DFT results

Within DFT-HSE06, P on Ge's site with added H near the interface of pseudomorphic Si0.5Ge0.5 on Si(001) (z = 3.5 Å into Si0.5Ge0.5, with z = 0 at interface 1) (remark: one site in one model; the passivant doesn't stay bonded at the defect) is found to have a net spin moment of the cell at charge +2 of 0.00 μB.
substitutional C on the Si site near the interface of SiO2 on the polar faces of 4H-SiC, model 3 (0.8 Å into 4H-SiC from interface 1, the Si face (0001) against SiO2, site bonded to 3 C + 1 O) was studied in DFT-HSE06 (remark: one site in one model), where its net spin moment of the cell at charge -2 equals 0.00 μB, its minimum bond length at the C atom (C–C bond), charge state -2 equals 1.602 angstrom and its intrinsic atomic orbital charge, C atom, q = -2 equals -0.79 e.
Zn_i near the amorphous SiO2/amorphous InGaZnO4 interface, model 2 (6.6 Å into the amorphous InGaZnO4 from interface 2, bonded to 4 O at charge +2) was studied in DFT-HSE06 (remark: one site in one model; the defect moves or rebonds away from this site), where its net spin moment of the cell at charge +2 equals 0.00 μB, its minimum bond length at the Zn atom (Zn–O bond), charge state +2 equals 1.874 angstrom and its intrinsic atomic orbital charge, Zn atom, q = +2 equals 1.53 e.
Within DFT-HSE06, Ga on Hf's site near the interface of amorphous HfO2 on amorphous InGa3Zn2O8 (1.9 Å into the amorphous HfO2 from interface 1, at a site bonded to 6 O) (remark: one site in one model) is found to have a net spin moment of the cell at charge +1 of 0.00 μB, a minimum bond length at the Ga atom (Ga–O bond), charge state +1 of 1.862 angstrom and an intrinsic atomic orbital charge, Ga atom, q = +1 of 1.05 e.